First-principles data

Q: What does r²SCAN give for monoclinic Al2O3 (aluminium oxide) (space group P21/c, monoclinic)?
A: The formation energy is -3.22 eV per atom.
When Al2O3 (corundum, R-3c) is measured, the formation enthalpy is -1675.7 kJ/mol (single crystal, 298.15 K, combustion calorimetry).

Task: estimate the HSE12s result for a (11-20) slab of trigonal ThCu2P2 (space group P-3m1, trigonal) (7.9 Å thick).
Answer: electron affinity 3.15 eV

Q: What does GGA-PBEsol give for Rh_Co (site 1 of 2) in orthorhombic Co2NiCuAl4 (space group Pmm2, orthorhombic) (1 out of 8)?
A: The substitution energy is -0.88 eV.

Task: estimate the HSE12s result for triclinic ordered Zr1.5Ti0.5Ta3Si4 (space group P1, triclinic).
Answer: computed band gap 0.00 eV